formula, experiment, method, calculated bandgap energy [eV]
cubic spinel Zn2GeO4, "Zn2GeO4 (willemite, R-3): band gap = 4.6 eV", LDA, 1.1